Simulation summary

Task: estimate the CHGNet 0.3.0 (machine-learned potential) result for tetragonal Ba<sub>2</sub>ScNbO<sub>6</sub> in No. 123 (P4/mmm order with 33% unlike pairs).
Answer: relative energy E<sub>rel</sub> (reference: Fm-3m ordering) 40.26 meV atom⁻¹

Task: estimate the HSEsol result for tetragonal BST 50/50 (BaSrTi<sub>2</sub>O<sub>6</sub>) in No. 123 (P4/mmm order with 33% unlike pairs) (remark: doubtful: it includes the strain energy of another functional's geometry).
Answer: relative energy E<sub>rel</sub> (reference: Fm-3m ordering) -7.336 meV atom⁻¹

Task: estimate the GGA-PBE result for tetragonal WMoO<sub>6</sub> in No. 123 (P4/mmm order with 67% unlike pairs).
Answer: relative energy E<sub>rel</sub> (reference: Fm-3m ordering) -0.111 meV atom⁻¹

Q: What does PET-OMat-S (machine-learned potential) give for Ba2YNbO6 in P4/mmm (P4/mmm order with 33% unlike pairs)?
A: The relative energy E<sub>rel</sub> (reference: Fm-3m ordering) is 110.6 meV atom⁻¹.

Task: estimate the r²SCAN result for Cs2NaBiI6 in P4/mmm (P4/mmm atomic arrangement with 33% mixed pairs).
Answer: relative energy E<sub>rel</sub> (reference: Fm-3m ordering) 56.89 meV atom⁻¹

Task: estimate the WC result for tetragonal SrPbTi<sub>2</sub>O<sub>6</sub> in No. 123 (P4/mmm order with 67% unlike pairs) (remark: doubtful: it includes the strain energy of another functional's geometry).
Answer: relative energy E<sub>rel</sub> (reference: Fm-3m ordering) 0.649 meV atom⁻¹

Q: What does GGA-PBEsol give for tetragonal Ba<sub>2</sub>SnPbO<sub>6</sub> in No. 123 (P4/mmm order with 67% unlike pairs) (remark: doubtful: it includes the strain energy of another functional's geometry)?
A: The relative energy E<sub>rel</sub> (reference: Fm-3m ordering) is 3.607 meV atom⁻¹.

Task: estimate the DFT-LDA result for tetragonal Cs<sub>2</sub>AgYF<sub>6</sub> in No. 123 (P4/mmm order with 33% unlike pairs).
Answer: relative energy E<sub>rel</sub> (reference: Fm-3m ordering) 43.19 meV atom⁻¹

Task: estimate the GGA-PBE result for tetragonal Sr<sub>2</sub>FeOsO<sub>6</sub> in No. 123 (P4/mmm order with 67% unlike pairs) (remark: doubtful: the reference from which the result counts may be unsound).
Answer: relative energy E<sub>rel</sub> (reference: Fm-3m ordering) -96.12 meV atom⁻¹

Task: estimate the optB88-vdW result for tetragonal Ru<sub>2</sub>CoSn in No. 131 (remark: doubtful: it includes the strain energy of another functional's geometry).
Answer: relative energy E<sub>rel</sub> (reference: Fm-3m ordering) 60.90 meV atom⁻¹

Task: estimate the PET-OMAD-S (machine-learned potential) result for Pb2HfNbO6 in P4/mmm (P4/mmm atomic arrangement with 33% mixed pairs).
Answer: relative energy E<sub>rel</sub> (reference: Fm-3m ordering) -10.85 meV atom⁻¹

Task: estimate the optB88-vdW result for tetragonal caesium silver antimony bromide (Cs<sub>2</sub>AgSbBr<sub>6</sub>) in No. 123 (P4/mmm order with 67% unlike pairs) (remark: doubtful: it includes the strain energy of another functional's geometry).
Answer: relative energy E<sub>rel</sub> (reference: Fm-3m ordering) 25.81 meV atom⁻¹

Q: What does PET-OMAD-S (machine-learned potential) give for tetragonal Cs<sub>2</sub>AgYBr<sub>6</sub> in No. 123 (P4/mmm order with 33% unlike pairs)?
A: The relative energy E<sub>rel</sub> (reference: Fm-3m ordering) is 42.96 meV atom⁻¹.

Q: What does PET-OMat-S (machine-learned potential) give for tetragonal dicesium sodium yttrium hexachloride (Cs<sub>2</sub>NaYCl<sub>6</sub>) in No. 123 (P4/mmm order with 67% unlike pairs)?
A: The relative energy E<sub>rel</sub> (reference: Fm-3m ordering) is 36.31 meV atom⁻¹.

Task: estimate the vdW-DF-C09 result for tetragonal Li<sub>2</sub>AgBi in No. 123 (P4/mmm order with 67% unlike pairs) (remark: doubtful: it includes the strain energy of another functional's geometry).
Answer: relative energy E<sub>rel</sub> (reference: Fm-3m ordering) 56.01 meV atom⁻¹

Task: estimate the rSCAN result for tetragonal ScPb<sub>2</sub>SbO<sub>6</sub> in No. 123 (P4/mmm order with 33% unlike pairs) (remark: doubtful: it includes the strain energy of another functional's geometry).
Answer: relative energy E<sub>rel</sub> (reference: Fm-3m ordering) 71.43 meV atom⁻¹